oxygen–platinum neutral-atom pair in isolation, lowest electronic state found, the interaction energy over the bare nuclei's repulsion / scalar-relativistic r2SCAN (remark: not checked against measurements) / interatomic screening function at 0.5 Å separation 0.0521 / interatomic screening function at 0.6 Å separation 0.0339 / interatomic screening function at 0.7 Å separation 0.0218
fluorine–molybdenum neutral-atom pair in isolation, lowest electronic state found, the interaction energy over the bare nuclei's repulsion / scalar-relativistic r2SCAN (remark: not checked against measurements) / interatomic screening function at 0.5 Å separation 0.0705 / interatomic screening function at 0.6 Å separation 0.0469 / interatomic screening function at 0.7 Å separation 0.0302 / interatomic screening function at 0.8 Å separation 0.0195 / interatomic screening function at 0.9 Å separation 0.0128 / interatomic screening function at 1 Å separation 0.00846
an isolated pair of neutral Os and Pb atoms, lowest electronic state found, the interaction energy over the bare nuclei's repulsion / scalar-relativistic r2SCAN (remark: not checked against measurements) / interatomic screening function at 1 Å separation 0.00405 / interatomic screening function at 1.1 Å separation 0.00285
strontium–rhodium neutral-atom pair in isolation, lowest electronic state found, the interaction energy over the bare nuclei's repulsion / scalar-relativistic r2SCAN (remark: not checked against measurements) / interatomic screening function at 0.3 Å separation 0.125 / interatomic screening function at 0.35 Å separation 0.0990 / interatomic screening function at 0.4 Å separation 0.0805 / interatomic screening function at 0.45 Å separation 0.0637 / interatomic screening function at 0.5 Å separation 0.0508 / interatomic screening function at 0.6 Å separation 0.0341